Q: What does GGA-PBE give for 2H-SiC (P63mc) (started as wurtzite) (remark: doubtful: it includes the strain energy of another functional's geometry)?
A: The ΔE (vs. R3m phase) is -745.4 meV/atom.